OH-terminated α-Al2O3(0001) with 15.3 bridging OH nm⁻², those unreacted O-H bonds that were held in place (14 per cell) around the step O-SiMe3* + TiCl4 → O-TiCl3* + SiMe3Cl (earlier: SiMe3(NMe2) binds at O-H and loses NMe2 as HNMe2), 1.4 nm² cell / finite-field PBEsol (remark: not checked against measurements; each bond is taken as a local mode) / summed infrared intensity of their stretches (before the step, field normal to the surface) 64 km/mol
Si(110) with a full monolayer of H in on-top sites, those unreacted Si-H bonds that were held in place (9 per cell) around the step Si-H* + SiMe3(NMe2) → Si-SiMe3* + HNMe2, 1.3 nm² cell / finite-field PBEsol (remark: not checked against measurements; the product may have lower forms; each bond is taken as a local mode) / summed infrared intensity of their stretches (after the step, field normal to the surface) 57 km/mol
β-Si3N4(0001) functionalized with NH2 at 6.0/nm² and NH at 6.0/nm², those unreacted N-H bonds that were held in place (21 per cell) around the step N-H* + HfCp(NMe2)3 → N-Hf(C5H5)(NMe2)2* + HNMe2, 1.5 nm² cell / finite-field PBEsol (remark: not checked against measurements; the product may have lower forms; each bond is taken as a local mode) / summed infrared intensity of their stretches (after the step, field normal to the surface) 184 km/mol